Calculated properties

DFT-PBEsol gives the band of the bend of OH bonded to Si (mixed with the Si-O stretch of OH bonded to Si; the lower in wavenumber of 2 such; one mode per cell) at the reacting site before the step O-HfCl3* + NH3 → O-HfCl2(NH2)* + HCl (earlier: HfCl4 binds at O-H and loses Cl as HCl) on hydroxylated α-cristobalite SiO2(101) (single silanols, 4.9 OH/nm²) (1.6 nm² surface cell) (remark: not checked against measurements; rough, from few k-points) an IR band intensity per simulation cell (sum over both field directions parallel to the surface) of 11 km/mol.